First-principles data

| Formula | Symmetry | Theory | Formation enthalpy [eV per atom] |
|---|---|---|---|
| Cd₂Au₂I₅Br | No. 22 | PBE | -0.42 |